Simulation summary

Compound  Symmetry  Method  Mass per unit volume [g/cc]  Cohesive energy [eV atom⁻¹]  DOS at E$_{F}$ [per eV per atom]
Ti$_{21}$WMo$_{6}$N$_{30}$  P-31m  DFT (r2SCAN)  6.41  6.41  0.438